Simulation summary

| Compound | Case | Functional | Remark | Result |
|---|---|---|---|---|
| initially bare TiN(100), then modified (N replaced by 3 F: 1.4 per nm²) | recoil ejection of F from the surface, kick along the outward normal to the F atom, which has 5 F-Ti bonds to the surface and lies 2.01 Å below the highest atom, 0.71 nm² cell at 0 K, one trajectory after a recoil of 9.946 eV | r2SCAN molecular dynamics | - | magnetization integrated over the atomic spheres of the F at 50.36 fs 0.00 μ_B; magnetization integrated over the atomic spheres of the F at 60.09 fs 0.31 μ_B; magnetization integrated over the atomic spheres of the F at 72.62 fs 0.37 μ_B |
| reaction Ir(CH2CHCHCH2)(Cp)* → Ir(Cp)* + CH2CHCHCH2* on Ir(111) precovered with 1.9 (Cp) per nm² | 1.61 nm² cell | harmonic transition-state theory on optB88-vdW//rev-vdW-DF2 | the same calculation in rev-vdW-DF2 missed its lab check on clean surfaces' barriers; the layer has a lower arrangement that the search missed; DFT didn't follow the whole path; may be too fast, as any rise to the separated fragments isn't counted | base-10 logarithm of the forward reaction rate constant in s⁻¹ at 200 °C 0.9; base-10 logarithm of the forward reaction rate constant in s⁻¹ at 300 °C 3.2; base-10 logarithm of the forward reaction rate constant in s⁻¹ at 400 °C 4.8; log10 of the probability of reaction per impinging gas molecule at 300 °C, provided the layer does not block it -5.2 |